According to PET-OMAD-S (machine-learned potential), HfNbAs (P4/nmm, tetragonal) has a volume per atom of 17.6 Å³ per atom.